Computed values

According to LAK on r2SCAN geometries, an O atom (bonded to 2 In, 1 Ga and 1 Zn; 3.65 Å from the defect) at an O vacancy (charge +2; the missing O was bonded to 3 In and 1 Ga; nearest metals Ga at 2.1 Å, In at 2.3 Å, In at 2.4 Å, In at 2.5 Å and Zn at 3.1 Å) in amorphous InGaZnO4 (a-InGaZnO4) (remark: such values missed their lab check; a learned potential made the glass; includes a lasting rearrangement of the glass) has a C_Q (e²qQ/h) of ¹⁷O of -3.11 MHz.